Computed values

With hybrid DFT (HSE06), we obtain for Ag substituting for In (site 2 of 2) in monoclinic InVO4 [C2/m] (1 in 4) a substitution energy E$_{sub}$ of 6.01 eV. Calculations on In substituting for Ag (11-fold site) in La2Ag3Cu2 [C2/m] (1 in 12) with r²SCAN+SOC (remark: doubtful: it includes the strain energy of another functional's geometry) yield a substitution energy E$_{sub}$ of -0.40 eV.